r2SCAN predicts that a near-interfacial H_i defect in a heterostructure of a-Al2O3 on bixbyite In2O3(001) (4.9 Å from interface 2 in a-Al2O3, bonded to 1 O for q = +1 and to 2 Al for q = -1) (remark: one site in one model; one charge is only metastable; the same calculation in HSE06 missed its lab check) has a transition level above valence band of bixbyite In2O3 (+1/0) of 4.44 eV, a transition level above valence band of bixbyite In2O3 (+1/-1) of 3.10 eV and a transition level above valence band of bixbyite In2O3 (0/-1) of 1.76 eV.